Calculated properties

r²SCAN+rVV10 gives the etch step (*O)3Si(OH) + H2O(g) + H2O(g) → (*O)2Si(OH)2 + *OH + H2O(g) (H2O breaking the Si-O back bond, with a second H2O as the proton's relay) on α-quartz SiO2(10-10) with 7.6 vicinal silanols per nm² (1.31 nm² cell) (remark: not checked against measurements; a better way to the gas may need less) a desorption energy of the gaseous product of 0.81 eV. r²SCAN+rVV10 gives the band of the Al-O stretch of OH bonded to two Al (one mode per cell) at the reacting site after the step O-H* + SiCl4 → O-SiCl3* + HCl on hydroxylated α-Al<sub>2</sub>O<sub>3</sub>(0001) surface with 15.3 bridging OH groups per nm² (supercell cross-section 1.4 nm²) (remark: the product may have lower forms) a mean length of the stretching bonds of 1.806 Å and a Cartesian force constant between the bond's two atoms (along the bond) of 11.5 eV/Å². r²SCAN+rVV10 predicts that a free-standing ZrO<sub>2</sub> slab (parent phase: polar orthorhombic Pca21, orientation: (100), cation layers: 6) (polar axis c, 1×2 cell, bare, 2 Al for Zr and 1 O vacancy per 51 Å² cell, dopants in the middle layers) (remark: not checked against measurements; includes the doped film's leaving its phase) has a mean change on doping in the bond vectors of cation layer 1 (counted from the surface, mean of both faces) of 0.31 Å, a mean change on doping in the bond vectors of cation layer 2 (counted from the surface, mean of both faces) of 0.39 Å and a mean change on doping in the bond vectors of cation layer 3 (counted from the surface, mean of both faces) of 0.66 Å. rev-vdW-DF2 gives Mo–Cl bond scission in surface-bound Mo((CH<sub>3</sub>)<sub>3</sub>CN)2Cl<sub>2</sub>, yielding Mo((CH<sub>3</sub>)<sub>3</sub>CN)2Cl* and Cl*, on a (110) molybdenum surface with 14.3 coadsorbed Al atoms per nm² (cell cross-section 1.75 nm^2) (remark: this method missed its lab check on clean surfaces' barriers) an energy of the transition state relative to the gas-phase reactant of -2.51 eV. r2SCAN predicts that Mo3Al (space group Pm-3n) (Cr3Si-type structure, in shear on (001) along [110], other stresses relaxed) has a distance between the Mo-Al neighbours that the load stretches most (at 0% shear strain) of 2.765 Å, a distance between the Mo-Al neighbours that the load stretches most (at 1.4% shear strain) of 2.775 Å, a distance between the Mo-Al neighbours that the load stretches most (at 3.5% shear strain) of 2.790 Å, a distance between the Mo-Al neighbours that the load stretches most (at 7% shear strain) of 2.819 Å, a distance between the Mo-Al neighbours that the load stretches most (at 10.5% shear strain) of 2.853 Å and a distance between the Mo-Al neighbours that the load stretches most (at 14% shear strain) of 2.891 Å. r²SCAN ΔSCF predicts that an O atom (neighbours Zn at 2.01 Å (which has 5 O), Zn at 2.02 Å (4 O), Zn at 2.12 Å (4 O), In at 2.21 Å (5 O)) in amorphous In-Ga-Zn oxide (In:Ga:Zn = 5:1:6) (defect-free, quenched sample 7) (remark: not checked against measurements; a learned potential made the glass) has a core-level O 1s binding-energy shift (relative to its element's mean in the defect-free film) of -0.18 eV. DD-PBE0 gives F on O's site in amorphous In-Ga-Zn oxide (In:Ga:Zn = 1:3:6) (at an O site originally bonded to Ga at 1.83 Å, Zn at 2.04 Å, In at 2.13 Å) (remark: a learned potential made the glass; not checked against measurements; one site in one model) a Fermi level, counted upwards from the conduction band minimum, at which the ion takes two electrons and parts into a neutral O vacancy and a distant ion (charge +1) of -0.35 eV. HSE06 gives a magnesium vacancy neighboring substitutional nitrogen on the oxygen site in MgO (charge 0, spin 1/2, about Cs symmetry, nucleus: Mg with 5 O at 2.01 to 2.09 Å, 2.82 Å from the atom with the most spin) (remark: this charge is never the stable one) a quadrupole coupling eQVzz/h of ²⁵Mg of 9.68 MHz, a field-gradient asymmetry η of 0.21 and a net spin on the atom (in its Voronoi cell) of 0.008 electrons. r²SCAN ΔSCF on r²SCAN+rVV10 geometries gives a Cl atom (bonded to Si, and to Hf of the surface) of intact adsorbed SiMe3Cl on a-HfO<sub>2</sub> with F coverage of 6.7 nm⁻² (at a coverage of 0.84/nm²) (remark: not checked against measurements; one small patch, and a learned potential made the glass; the surface is metastable, as it has a lower form) a core-level Cl 2p3/2 binding-energy shift (relative to Cl bonded to Si in gaseous SiMe3Cl) of 0.46 eV, an initial-state part of the Cl 2p3/2 shift (relative to Cl bonded to Si in gaseous SiMe3Cl) of 1.77 eV and a final-state (screening) part of the Cl 2p3/2 shift (relative to Cl bonded to Si in gaseous SiMe3Cl) of -1.31 eV. r2SCAN gives substitutional nitrogen on the oxygen site neighboring substitutional molybdenum on the indium site in cubic In<sub>2</sub>O<sub>3</sub> (charge +2, on the In site with 6 O at 2.13 to 2.23 Å, atom: Mo with 1 N at 1.75 Å and 5 O at 1.90 to 2.35 Å, part of the defect) a Bader charge of Mo (ground state) of 2.59 e. rev-vdW-DF2 gives the dissociation of adsorbed AlH<sub>2</sub>Cl into adsorbed AlH<sub>2</sub> and Cl on the Al/Ru-terminated RuAl(110) surface (remark: this method missed its lab check) an activation barrier from the adsorbed reactant of 1.02 eV and an energy of the transition state relative to the gas-phase reactant of -2.81 eV. r²SCAN ΔSCF on r²SCAN+rVV10 geometries predicts that a C atom (bonded to 3 H and N; one of 2 alike) of intact adsorbed SiMe3(NMe2) on clean silicon (111) surface with its 2×2 adatom–rest-atom reconstruction (at a coverage of 0.65/nm²) (remark: not checked against measurements; the real surface's full reconstruction is left out) has a core-level C 1s binding-energy shift (relative to C bonded to 3 H and N in gaseous SiMe3(NMe2)) of 0.43 eV, an initial-state part of the C 1s shift (relative to C bonded to 3 H and N in gaseous SiMe3(NMe2)) of 2.17 eV and a final-state (screening) part of the C 1s shift (relative to C bonded to 3 H and N in gaseous SiMe3(NMe2)) of -1.74 eV. DD-PBE0 on r²SCAN geometries predicts that indium interstitial in hydrogenated SiCN glass, 21 at.% hydrogen (q = +1, midgap Fermi level, mean over the most stable site in each supercell) (remark: not checked against measurements; the glass is a bond-switching model; the guest binds to a flaw of the glass in some cells; the glass settled further in some cells) has a solution energy (against a free In atom) of -1.12 eV. DD-r²SCAN gives Au on Si's site in 3C-SiC (space group F-43m) (net spin 3 μB at charge 0 and 2 μB at charge -1) (remark: the spin is unsure) a transition level above valence band (0/-1) of 1.84 eV and a transition level below conduction band (0/-1) of 0.77 eV. r²SCAN+rVV10 predicts that lone Cs atom on a substrate-free pristine GaSe single layer (at the site where it adsorbs) (remark: the spin state depends on the k-mesh) has a Hirshfeld moment of Cs of 0.03 μB and a net spin moment of 1 μB. CCSD(T)//ωB97X-D3(BJ) gives the gas-phase dissociative electron attachment e⁻ + AuMe(PMe3) → AuMe⁻ + PMe3 (remark: not checked against measurements) a thermochemical threshold energy at 0 K of 1.38 eV. a mean-field microkinetic model on r²SCAN+rVV10//rev-vdW-DF2 (worse than guessing on published processes) predicts that thermal Ir ALD on Ir(211) using (MeCp)Ir(CHD) followed by O<sub>2</sub> (doses: 10 Pa for 2 s then 100 Pa for 10 s, with 5 s purges, chd: 1,3-cyclohexadiene) (remark: this model missed its lab check; every site acts as a step edge in the model; the precursor already loosens a ligand as it lands; the model has no sink for the precursor's carbon, so any that stays limits growth; crowding rests on a rough rule; no growth of Ir, with solid C favoured; that may be false, as this functional puts deposition too far uphill; a gap in growth may be false, as a full layer can jam in the model) has a net Ir growth per cycle (300 °C) of 0.00 atoms/nm². PW6B95-D3(BJ)//ωB97X-D3(BJ) gives the gas-phase silylation WO2Cl2 + Si2Cl6 → WO2(SiCl3)Cl + SiCl4 (remark: not checked against measurements) an activation enthalpy at 298 K (from separated reactants, singlet path) of 205.9 kJ/mol. HSE06 ΔSCF on r²SCAN+rVV10 geometries predicts that a surface Zr atom (bonded to 6 O and H; 1.1 Å below the adsorbate-free surface's top heavy atom) beside intact adsorbed SiH3(NiPr2) on pristine monoclinic ZrO<sub>2</sub>(-111) (at a coverage of 0.75/nm²) (remark: its lab check passed, but had no case like this; less sure for a transition metal in a compound) has a core-level Zr 3d5/2 binding-energy shift (relative to the substrate's own line) of 0.03 eV. ωB97X-D3(BJ) predicts that the saddle point for the gas-phase Ga(C<sub>2</sub>H<sub>5</sub>)<sub>3</sub> + Cl → Ga(CH<sub>3</sub>CH)(C<sub>2</sub>H<sub>5</sub>)<sub>2</sub> + HCl abstraction reaction (reaction path with spin multiplicity 2) has a magnitude of the imaginary frequency of 178 cm-1, a Ga-Cl distance (additional bond between the two reactants) of 2.83 Å, a Ga-Cl Mayer bond order (additional bond between the two reactants) of 0.23, a total Hirshfeld charge on the first reactant's atoms of 0.13 e and a net spin population on the first reactant's atoms of 0.85. HSE06-D3(BJ) on r²SCAN+rVV10 geometries predicts that one Si atom on free-standing monolayer h-BN with a four-atom hole (one N and its three neighbours) (remark: barely checked against measurements) has a binding energy (at its deepest site, against the free atom, positive if bound) of 9.41 eV and an energy relative to an adatom on the pristine sheet (at its deepest site) of -8.63 eV. r²SCAN+rVV10 on rev-vdW-DF2 geometries gives an ordered monolayer of the carboxylic acid C7H6O2 (R-COOH → RCOO* + H*, R = phenyl, H* on a surface anion) on bare (10-10) surface of GaN (4.06 molecules/nm², 2 per cell) (remark: this kind of calculation missed its lab check; such changes were mostly too negative) a change in work function on coating (the step in the vacuum level, with no band bending) of -1.26 eV. BEEF-vdW on rev-vdW-DF2 geometries predicts that an ordered monolayer of the phosphonic acid C8H19O3P (R-PO(OH)2 → RPO3H* + ½ H2, R = octyl) on bare (10-10)-oriented ruthenium surface (3.49 molecules/nm², 2 per cell) (remark: not checked against measurements) has a reaction energy per molecule (from the uncoated surface and the gas, negative if favourable) of -2.34 eV and a work function of the uncoated surface of 4.95 eV. HSE06 gives an oxygen vacancy neighboring substitutional germanium on the lanthanum site in hexagonal La<sub>2</sub>O<sub>3</sub> (space group P-3m1) (charge 0, spin 1/2, on the O site with 4 La at a mean 2.39 Å, about Cs symmetry, nucleus: O with 5 La at 2.40 to 2.85 Å, 3.19 Å from the atom with the most spin) (remark: this charge is never the stable one) an isotropic ¹⁷O hyperfine coupling a of -14.6 MHz, an axial ¹⁷O hyperfine coupling b (A∥ = a + 2b) of -3.25 MHz, a quadrupole coupling eQVzz/h of ¹⁷O of 1.36 MHz, a field-gradient asymmetry η of 0.01, a net spin on the atom (in its Voronoi cell) of 0.034 electrons and a net s spin on the atom (in its PAW sphere) of 0.002 electrons. r²SCAN+rVV10 predicts that an I atom (bonded to Hf; accepting an H bond from N; one of 4 alike) of intact adsorbed HfI4 on TiN(111), with a full layer of NH in the places of the next N (coverage 1.08 per nm²) (remark: an idealized termination) has a bond length I-Hf of 2.93 Å, a hydrogen-bond length from H to its acceptor (accepted from N) of 2.32 Å and a height above the adsorbate-free surface's top heavy atom of 3.1 Å. ωB97X-D3(BJ) predicts that the gas-phase protolysis Rh(C2H4)2(acac) + PH3 → Rh(C2H4)2(PH2) + Hacac (Hacac: acetylacetone (enol), acac: acetylacetonate) has a Rh-P distance (new bond in the first product) of 2.18 Å, a Rh-P Mayer bond order (new bond in the first product) of 1.26, a Hirshfeld charge on the Rh in the first product of 0.29 e, a H-O distance (new bond in the second product) of 1.01 Å and a H-O Mayer bond order (new bond in the second product) of 0.86. ωB97M-V/C-PCM//B3LYP-D4 predicts that aqueous W-O scission with F⁻ as the etching species (WO<sub>2</sub>(OH)-OWO<sub>2</sub>OH cluster for WO<sub>3</sub>) (explicit solvation by 3 extra H2O, etchant conc. 1 M, alternate mechanism to the lowest found, via initial addition of the new ligand to the metal) (remark: this method missed its lab check; the metal has fewer neighbors than in many solids, so may react far more easily than its film; the metal may hold too few waters; ωB97M-V's barriers on metals are below measured ones; forms with a further bridge, which can be much lower, were left out) has a Gibbs energy barrier at 25 °C (largest rise from the reactants or any minimum reached first) of 50.7 kJ/mol. DD-r²SCAN gives Mg on Al's site next to Zn on Al's site in wurtzite AlN (space group P63mc) (in its lowest form at each charge) (remark: not checked against measurements) a transition level above valence band (0/-1) of 1.06 eV, a pressure coefficient of the transition level's height above the valence band (0/-1) of -3 meV/GPa and a pressure coefficient of the transition level's depth below the conduction band (0/-1) of 47 meV/GPa. r2SCAN predicts that interstitial H in amorphous In-Ta oxide (In:Ta = 5:1) (charge -1, as a hydroxyl whose O is bonded to In at 2.23 Å, In at 2.33 Å, In at 2.35 Å, with the next O 1.69 Å from H) (remark: a learned potential made the glass; this method's wavenumbers just missed their lab check) has a harmonic O-H stretch wavenumber of 3132 cm-1, a O-H bond length of 0.995 Å and a Bader charge of H of 0.61 e. ωB97X-D3(BJ) predicts that gaseous CoCp(NMe3) (name: (cyclopentadienyl)(trimethylamine)cobalt) has a Hirshfeld charge on the Co atom of 0.04 e, a Hirshfeld charge on the cyclopentadienyl ligand of -0.31 e, a Hirshfeld charge on the trimethylamine ligand of 0.27 e, a Hirshfeld spin population on the Co atom of 1.85, a Hirshfeld spin population on the cyclopentadienyl ligand of 0.10 and a Hirshfeld spin population on the trimethylamine ligand of 0.06. ωB97X-D3(BJ) gives the gas-phase insertion transition state [SiH(CH<sub>3</sub>)<sub>3</sub>···SiHCl]‡ leading to CH<sub>3</sub>SiH(CH<sub>3</sub>)SiHClCH<sub>3</sub> (singlet pathway) a Si-C distance (breaking bond) of 2.19 Å, a Si-C Mayer bond order (breaking bond) of 0.52, a Si-Si distance (forming bond) of 2.39 Å, a Si-Si Mayer bond order (forming bond) of 0.75, a Si-C distance (forming bond) of 2.17 Å and a Si-C Mayer bond order (forming bond) of 0.64. r²SCAN+rVV10 gives one Hf atom on free-standing monolayer 1H-WSe2 with two neighbouring Se vacancies in the upper face (remark: not checked against measurements; leaving the opening costs more) a barrier to pass through the sheet from where it lands (from above) of 4.46 eV and a barrier to pass through the sheet from where it lands (from below) of 0.86 eV.